crystal  space group  case  functional  remark  result
SrPdAuGa₂  #67  neutral Au antisite on the Ga site (4-fold site), 30-site supercell  DFT-r2SCAN  -  density of states N(E) averaged over approximately EF ± 0.4 eV 0.457 states/eV per atom
NbWS₄  #1  neutral W vacancy, 36-site supercell  r²SCAN+D3(BJ)  -  density of states N(E) averaged over approximately EF ± 0.4 eV 0.500 states/eV per atom
Sr₃Ga₂Al₂  #12  Al-site Cd, on 1 of 8 sublattice sites  r²SCAN+rVV10  -  density of states N(E) averaged over approximately EF ± 0.4 eV 0.609 states/eV per atom
La₅Pd₂Al  #69  Al-site Ge, on 1 of 4 sublattice sites  DFT-HSE06  -  density of states N(E) averaged over approximately EF ± 0.4 eV 0.850 states/eV per atom
Y₃PSb₂  #12  -  DFT (LDA)  -  density of states N(E) averaged over approximately EF ± 0.4 eV 0.189 states/eV per atom
Ta4FeCo  I422  -  DFT-PBEsol  -  density of states N(E) averaged over approximately EF ± 0.4 eV 1.046 states/eV per atom
Sc₂Se  #164  Se-site Te, on 1 of 9 sublattice sites  DFT-PBEsol  -  density of states N(E) averaged over approximately EF ± 0.4 eV 1.121 states/eV per atom
Sn₄Ge₃  #1  neutral interstitial Li, 28-site supercell  BEEF-vdW  -  density of states N(E) averaged over approximately EF ± 0.4 eV 0.145 states/eV per atom
HfTaSe  P4/nmm  W substituting for Ta, 1 in 8  HSE06+D3(BJ)  -  density of states N(E) averaged over approximately EF ± 0.4 eV 0.369 states/eV per atom
Y₆CuSe₃S₂  #12  -  DFT-PBEsol  -  density of states N(E) averaged over approximately EF ± 0.4 eV 0.416 states/eV per atom; polycrystalline shear modulus in the Voigt-Reuss-Hill approximation 46.81 GPa; E_Hill 118.6 GPa; VRH Poisson's ratio 0.267; longitudinal acoustic velocity (polycrystalline average) 5.111 km s⁻¹; shear sound speed (polycrystalline) 2.881 km s⁻¹
Ca₂Pd₆Ge₃  #157  neutral Pd antisite on the Ge site, 33-site supercell  HSE03  -  density of states N(E) averaged over approximately EF ± 0.4 eV 0.385 states/eV per atom
WSnS2Se2  -  sheet  DFT-r2SCAN  -  density of states N(E) averaged over approximately EF ± 0.4 eV 0.331 states/eV per atom
Ti5Cu3Al2  P3m1  neutral Ti vacancy (site 2 of 5), 40-atom cell  DFT-HSE06  -  density of states N(E) averaged over approximately EF ± 0.4 eV 0.511 states/eV per atom
AlB2-type hafnium diboride  -  -  TM  -  density of states N(E) averaged over approximately EF ± 0.4 eV 0.098 states/eV per atom
Zr₃GaN₂  #194  -  vdW-DF3-opt2  -  density of states N(E) averaged over approximately EF ± 0.4 eV 0.447 states/eV per atom
NbW₄CrN₆  #187  -  DFT (LDA)  not the ground state  density of states N(E) averaged over approximately EF ± 0.4 eV 0.562 states/eV per atom; spin polarization ratio near the Fermi energy 17.91 %; maximum site-projected spin moment 1.517 Bohr magnetons
1T-silicon ditelluride  #164  Si-site Ti, on 1 of 9 sublattice sites  r²SCAN+rVV10  -  density of states N(E) averaged over approximately EF ± 0.4 eV 0.421 states/eV per atom
SrCo₃Rh₂P₂  #8  -  DFT-PBEsol  -  density of states N(E) averaged over approximately EF ± 0.4 eV 0.987 states/eV per atom; polycrystalline shear modulus in the Voigt-Reuss-Hill approximation 78.26 GPa; E_Hill 201.3 GPa; maximum zone-centre vibrational frequency of the computational cell 427.9 cm^-1; mixing energy relative to SrRh₅P₂ and SrCo₅P₂ in the Immm structure 16.61 meV atom⁻¹; VRH Poisson's ratio 0.286
TiMoB₄  #191  -  r²SCAN+rVV10  -  density of states N(E) averaged over approximately EF ± 0.4 eV 0.335 states/eV per atom
ScTiPd₂  #123  neutral Sc vacancy, 32-site supercell  DFT-r2SCAN  -  density of states N(E) averaged over approximately EF ± 0.4 eV 0.948 states/eV per atom
La₂Ni₄GaSi₃  #115  neutral Ni vacancy (site 3 of 3), 30-site supercell  DFT-PBEsol  -  density of states N(E) averaged over approximately EF ± 0.4 eV 0.707 states/eV per atom
Ni₃In₇  #229  neutral In vacancy (7-fold site), 40-site supercell  BEEF-vdW  -  density of states N(E) averaged over approximately EF ± 0.4 eV 0.374 states/eV per atom
Zr3MoW  Cmcm  -  DFT-HSE06  -  density of states N(E) averaged over approximately EF ± 0.4 eV 1.085 states/eV per atom
TaRh₂  #141  -  DFT (LDA)  -  density of states N(E) averaged over approximately EF ± 0.4 eV 0.592 states/eV per atom
AuCu5  Cmmm  neutral Cu vacancy (site 2 of 3), 36-atom cell  DFT-HSE06  -  density of states N(E) averaged over approximately EF ± 0.4 eV 0.223 states/eV per atom
r-TiAl₂  -  Ti-site Ag, on 1 of 8 sublattice sites  optB88-vdW  -  density of states N(E) averaged over approximately EF ± 0.4 eV 0.451 states/eV per atom
V₂PdAuNi₈  #115  -  DFT-PBEsol  doubtful: the average over energy may be far from the value at the Fermi level itself, and can even change the other way  density of states N(E) averaged over approximately EF ± 0.4 eV 1.036 states/eV per atom
V₃Cr₅  #123  -  MS-PBEl  -  density of states N(E) averaged over approximately EF ± 0.4 eV 0.712 states/eV per atom
Sc₄ZrPd₅  #123  Sc-site Mg (site 2 of 2), x_Mg = 12.5%  DFT-PBEsol  -  density of states N(E) averaged over approximately EF ± 0.4 eV 0.737 states/eV per atom
CdSb₂  #164  Sb-site P, on 1 of 18 sublattice sites  BEEF-vdW  -  density of states N(E) averaged over approximately EF ± 0.4 eV 0.441 states/eV per atom
BaAuCu  P-6m2  Cd substituting for Au, 1 in 8  HISS  doubtful  density of states N(E) averaged over approximately EF ± 0.4 eV 0.356 states/eV per atom
Co₂Pt₃Ni  #123  Co-site Fe (site 1 of 3), x_Fe = 25%  LAK  -  density of states N(E) averaged over approximately EF ± 0.4 eV 0.786 states/eV per atom; spin polarization ratio near the Fermi energy -65.84 %; cell spin magnetic moment 13.76 Bohr magnetons; maximum site-projected spin moment 3.326 Bohr magnetons